Computed values

At the DFT (r2SCAN) level, orthorhombic ZrPS (Immm) shows a number of 4d electrons per zirconium atom in filled states of 2.8, a number of 3p electrons per phosphorus atom in filled states of 3.6, a band center ε_3p − E_F of occupied P states of -2.94 eV, a number of 3p electrons per sulfur atom in filled states of 4.6 and a band center ε_3p − E_F of occupied S states of -3.29 eV.

According to DFT (r2SCAN), RbLuO2 (R-3m) has a number of 2p electrons per oxygen atom in filled states of 5.1 and a band center ε_2p − E_VBM of occupied O states of -1.65 eV.

According to DFT (r2SCAN), cubic MgPd2Sn (Fm-3m) has a number of 4d electrons per palladium atom in filled states of 9.5, a band center ε_4d − E_F of occupied Pd states of -3.41 eV, a number of 5s electrons per tin atom in filled states of 1.4, a band center ε_5s − E_F of occupied Sn states of -8.31 eV, a number of 5p electrons per tin atom in filled states of 3.2 and a band center ε_5p − E_F of occupied Sn states of -3.70 eV.

According to r2SCAN+rVV10, triclinic C11H11NO6 (P-1) has a number of 2p electrons per nitrogen atom in filled states of 3.6 and a band center ε_2p − E_VBM of occupied N states of -6.73 eV.

According to DFT (r2SCAN), Pt2Mo-type MoNi2 (Immm) has a number of 4d electrons per molybdenum atom in filled states of 5.4, a band center ε_4d − E_F of occupied Mo states of -3.23 eV, a number of 3d electrons per nickel atom in filled states of 8.8 and a band center ε_3d − E_F of occupied Ni states of -2.28 eV.

According to DFT (r2SCAN), IrPd2Ga8 (C2/m) has a number of 5d electrons per iridium atom in filled states of 8.1, a band center ε_5d − E_F of occupied Ir states of -3.34 eV, a number of 4d electrons per palladium atom in filled states of 9.3, a band center ε_4d − E_F of occupied Pd states of -3.77 eV, a number of 4s electrons per gallium atom in filled states of 1.1 and a band center ε_4s − E_F of occupied Ga states of -6.63 eV.

According to DFT (r2SCAN), triclinic ZnInSn (P-1) has a number of 3d electrons per zinc atom in filled states of 10, a band center ε_3d − E_F of occupied Zn states of -7.83 eV, a number of 5s electrons per indium atom in filled states of 1.4, a band center ε_5s − E_F of occupied In states of -5.04 eV, a number of 5p electrons per indium atom in filled states of 2.1 and a band center ε_5p − E_F of occupied In states of -3.62 eV.

At the r2SCAN+rVV10 level, AgScTe2 (P-421m) shows a number of 5p electrons per tellurium atom in filled states of 4.7 and a band center ε_5p − E_VBM of occupied Te states of -3.02 eV.

According to DFT (r2SCAN), tetragonal Y2CoPt4Ge3 (P-4m2) has a number of 4s electrons per germanium atom in filled states of 1.4, a band center ε_4s − E_F of occupied Ge states of -9.74 eV, a number of 4p electrons per germanium atom in filled states of 3.0 and a band center ε_4p − E_F of occupied Ge states of -4.17 eV.

According to DFT (r2SCAN), Ba2Pd4Sn3Sb (P-4m2) has a number of 5p electrons per tin atom in filled states of 2.9, a band center ε_5p − E_F of occupied Sn states of -2.60 eV, a number of 5s electrons per antimony atom in filled states of 1.7, a band center ε_5s − E_F of occupied Sb states of -9.45 eV, a number of 5p electrons per antimony atom in filled states of 3.7 and a band center ε_5p − E_F of occupied Sb states of -2.98 eV.

According to DFT (r2SCAN), tetragonal Ta4W3Mn (P4/mmm) has a number of 5d electrons per tantalum atom in filled states of 4.0, a band center ε_5d − E_F of occupied Ta states of -2.28 eV, a number of 5d electrons per tungsten atom in filled states of 5.0, a band center ε_5d − E_F of occupied W states of -2.13 eV, a number of 3d electrons per manganese atom in filled states of 5.9 and a band center ε_3d − E_F of occupied Mn states of -1.59 eV.

At the DFT (r2SCAN) level, MnGeOS (Pbca) shows a number of 3d electrons per manganese atom in filled states of 5.3, a band center ε_3d − E_VBM of occupied Mn states of -3.05 eV, a number of 4s electrons per germanium atom in filled states of 1.4, a band center ε_4s − E_VBM of occupied Ge states of -6.97 eV, a number of 4p electrons per germanium atom in filled states of 1.5 and a band center ε_4p − E_VBM of occupied Ge states of -4.37 eV.

At the DFT (r2SCAN) level, Pd6CuIn5 (Immm) shows a number of 5p electrons per indium atom in filled states of 2.1 and a band center ε_5p − E_F of occupied In states of -3.85 eV.

At the r2SCAN+rVV10 level, monoclinic La4FeCl5 (C2/m) shows a number of 5d electrons per lanthanum atom in filled states of 1.9, a band center ε_5d − E_F of occupied La states of -2.61 eV, a number of 4f electrons per lanthanum atom in filled states of 0.2, a band center ε_4f − E_F of occupied La states of -2.39 eV, a number of 3d electrons per iron atom in filled states of 6.8 and a band center ε_3d − E_F of occupied Fe states of -1.74 eV.

According to DFT (r2SCAN), monoclinic MgPtSn2 (P2_1/m) has a number of 5d electrons per platinum atom in filled states of 9.1, a band center ε_5d − E_F of occupied Pt states of -4.13 eV, a number of 5s electrons per tin atom in filled states of 1.5, a band center ε_5s − E_F of occupied Sn states of -7.80 eV, a number of 5p electrons per tin atom in filled states of 2.9 and a band center ε_5p − E_F of occupied Sn states of -4.02 eV.

At the DFT (r2SCAN) level, cubic VFeRuAl (F-43m) shows a number of 3d electrons per vanadium atom in filled states of 3.8, a band center ε_3d − E_F of occupied V states of -2.68 eV, a number of 3d electrons per iron atom in filled states of 7.0, a band center ε_3d − E_F of occupied Fe states of -1.70 eV, a number of 4d electrons per ruthenium atom in filled states of 7.5 and a band center ε_4d − E_F of occupied Ru states of -3.14 eV.

According to DFT (r2SCAN), tetragonal Sc2TiInN (P4/mmm) has a number of 5p electrons per indium atom in filled states of 2.8, a band center ε_5p − E_F of occupied In states of -2.25 eV, a number of 2p electrons per nitrogen atom in filled states of 4.2 and a band center ε_2p − E_F of occupied N states of -4.76 eV.

At the DFT (r2SCAN) level, orthorhombic Ba3Pd2Au2Ge4 (Immm) shows a number of 5p electrons per barium atom in filled states of 6.0, a band center ε_5p − E_F of occupied Ba states of -13.61 eV, a number of 4d electrons per palladium atom in filled states of 9.3, a band center ε_4d − E_F of occupied Pd states of -3.37 eV, a number of 5d electrons per gold atom in filled states of 9.7 and a band center ε_5d − E_F of occupied Au states of -4.79 eV.

According to r2SCAN+rVV10, RbHTe (Amm2) has a number of 5p electrons per tellurium atom in filled states of 4.8 and a band center ε_5p − E_VBM of occupied Te states of -1.50 eV.

At the DFT (r2SCAN) level, orthorhombic TiV2B4 (Immm) shows a number of 3d electrons per titanium atom in filled states of 2.9, a band center ε_3d − E_F of occupied Ti states of -3.31 eV, a number of 3d electrons per vanadium atom in filled states of 3.9, a band center ε_3d − E_F of occupied V states of -2.54 eV, a number of 2p electrons per boron atom in filled states of 2.6 and a band center ε_2p − E_F of occupied B states of -4.89 eV.

According to DFT (r2SCAN), tetragonal SrRh2Ga2B (P4/mmm) has a number of 2p electrons per boron atom in filled states of 2.3 and a band center ε_2p − E_F of occupied B states of -4.43 eV.

At the DFT (r2SCAN) level, CuAgAu6 (P4/mmm) shows a number of 3d electrons per copper atom in filled states of 9.8, a band center ε_3d − E_F of occupied Cu states of -2.28 eV, a number of 4d electrons per silver atom in filled states of 9.9, a band center ε_4d − E_F of occupied Ag states of -4.58 eV, a number of 5d electrons per gold atom in filled states of 9.8 and a band center ε_5d − E_F of occupied Au states of -4.49 eV.

According to DFT (r2SCAN), Ba2Pd6AuGe (C2/m) has a number of 4s electrons per germanium atom in filled states of 1.5, a band center ε_4s − E_F of occupied Ge states of -9.17 eV, a number of 4p electrons per germanium atom in filled states of 2.8 and a band center ε_4p − E_F of occupied Ge states of -3.44 eV.

At the r2SCAN+U+rVV10 level, Cu(NO3)2·6H2O (P-1) shows a number of 2p electrons per nitrogen atom in filled states of 1.8, a band center ε_2p − E_VBM of occupied N states of -7.78 eV, a number of 1s electrons per hydrogen atom in filled states of 0.4, a band center ε_1s − E_VBM of occupied H states of -7.22 eV, a number of 3d electrons per copper atom in filled states of 9.2 and a band center ε_3d − E_VBM of occupied Cu states of -3.03 eV.

According to DFT (r2SCAN), monoclinic La4Sn2O (P2_1/m) has a number of 5d electrons per lanthanum atom in filled states of 1.9, a band center ε_5d − E_F of occupied La states of -2.09 eV, a number of 4f electrons per lanthanum atom in filled states of 0.2, a band center ε_4f − E_F of occupied La states of -1.97 eV, a number of 5s electrons per tin atom in filled states of 1.4 and a band center ε_5s − E_F of occupied Sn states of -6.96 eV.

At the DFT (r2SCAN) level, orthorhombic LaMg2TaN4 (Pmn2_1) shows a number of 5d electrons per lanthanum atom in filled states of 1.6, a band center ε_5d − E_VBM of occupied La states of -2.20 eV, a number of 4f electrons per lanthanum atom in filled states of 0.2, a band center ε_4f − E_VBM of occupied La states of -1.40 eV, a number of 5d electrons per tantalum atom in filled states of 2.9 and a band center ε_5d − E_VBM of occupied Ta states of -2.70 eV.

According to DFT (r2SCAN), Sr3MgRu2O9 (P-3m1) has a number of 4d electrons per ruthenium atom in filled states of 5.6, a band center ε_4d − E_VBM of occupied Ru states of -4.47 eV, a number of 2p electrons per oxygen atom in filled states of 5.1 and a band center ε_2p − E_VBM of occupied O states of -2.96 eV.

According to r2SCAN+U+rVV10, monoclinic InVF3 (C2/m) has a number of 5s electrons per indium atom in filled states of 1.6, a band center ε_5s − E_VBM of occupied In states of -3.55 eV, a number of 5p electrons per indium atom in filled states of 0.7, a band center ε_5p − E_VBM of occupied In states of -4.61 eV, a number of 3d electrons per vanadium atom in filled states of 3.4 and a band center ε_3d − E_VBM of occupied V states of -1.14 eV.

According to DFT (r2SCAN), cubic CuNi2Se4 (Fd-3m) has a number of 3d electrons per copper atom in filled states of 9.6, a band center ε_3d − E_F of occupied Cu states of -2.85 eV, a number of 3d electrons per nickel atom in filled states of 8.6, a band center ε_3d − E_F of occupied Ni states of -2.78 eV, a number of 4p electrons per selenium atom in filled states of 4.5 and a band center ε_4p − E_F of occupied Se states of -3.79 eV.

According to r2SCAN+U, monoclinic bismuth nickelate (P2_1/m) has a number of 2p electrons per oxygen atom in filled states of 5.0 and a band center ε_2p − E_VBM of occupied O states of -3.15 eV.

According to DFT (r2SCAN), monoclinic ordered Ba0.5Sr0.5BiO3 (P2_1) has a number of 2p electrons per oxygen atom in filled states of 5.1 and a band center ε_2p − E_VBM of occupied O states of -2.64 eV.

According to DFT (r2SCAN), orthorhombic ordered YAlGe0.5Si0.5 (Amm2) has a number of 4p electrons per germanium atom in filled states of 3.0, a band center ε_4p − E_F of occupied Ge states of -2.96 eV, a number of 3p electrons per silicon atom in filled states of 3.0 and a band center ε_3p − E_F of occupied Si states of -2.97 eV.